With r²SCAN+rVV10, we obtain for Si2H6ClF (Pc) a ρ_calc of 1.38 g/cc, a decomposition energy ΔE_d (compound minus competing phases) of 21 meV per atom and a cohesive energy of the solid of 3.18 eV per atom. Calculations on T-CuLa2O4 (I4/mmm, #139) with r2SCAN yield a computed lowest direct bandgap of 0.98 eV. With r²SCAN linear response, Monte Carlo, we obtain for Cs3Co2Fe3O10 (I-42d) a T_N (linear response) of 1444 K. Calculations on Rb2NaBiBr6 (Fm-3m) with r2SCAN yield a r2SCAN electronic dielectric constant of 3.24.